First-principles data

According to r2SCAN+rVV10+SOC, the (110) facet of InGaAsSb (P2221) (13.0 Å film) has a calculated energy band gap of 0.74 eV.

At the r2SCAN level, the (001) surface of LaPbO2Cl (P21/m) (15.8 Å film) shows a calculated energy band gap of 3.46 eV.

According to OFR2, Co3PdPtNi3 (Fmmm) has a calculated energy band gap of 0.00 eV.

At the MS1 level, orthorhombic ferrous disulfide shows a calculated energy band gap of 1.56 eV.

According to HSE06, the (110) surface of VMo (Fd-3m) (10.8 Å film) has a calculated energy band gap of 0.00 eV.

At the HSE03 level, the (001) facet of Rh2ZnIn5 (P42/m) (3.6 Å film) shows a calculated energy band gap of 0.00 eV.

At the HSE06 level, a (111) film of Ir3Rh (about 9 Å thick, with Zr for the outermost Rh) shows a calculated energy band gap of 0.00 eV.

According to HSE06, a (100)-oriented film of CaZn2AlSi (about 12 Å thick ({100} on the underlying tetragonal axes), with Sr for the outermost Ca) has a calculated energy band gap of 0.00 eV.

At the HSE12s level, the (110) facet of RuCoGa2 (Fm-3m) (6.2 Å film) shows a calculated energy band gap of 0.00 eV.

At the HSE06 level, PdGeS2Te (C2/m) shows a calculated energy band gap of 1.66 eV.

At the SOGGA11 level, Be4SiGe3P2Sb2As4 (P1) shows a calculated energy band gap of 0.00 eV.

At the r2SCAN level, the (110) surface of CaZrIr2 (P4/mmm) (9.1 Å film) shows a calculated energy band gap of 0.00 eV.

According to HISS, the (11-20) facet of Ti3TaIn2 (P-3m1) (9.3 Å film) has a calculated energy band gap of 0.00 eV.

According to r2SCAN+D3(BJ)-ATM, BeZn2S3 (Imm2) has a calculated energy band gap of 3.50 eV.

At the HLE17 level, HgPbSSe (P2/m) shows a calculated energy band gap of 1.51 eV.

According to HSE06, the (11-20) facet of AgGaTe2 (silver gallium ditelluride) (R3m) (8.9 Å film) has a calculated energy band gap of 1.40 eV. Experimentally, bulk AgGaTe2 (chalcopyrite, I-42d) has a band gap of 1.32 eV (298 K, direct).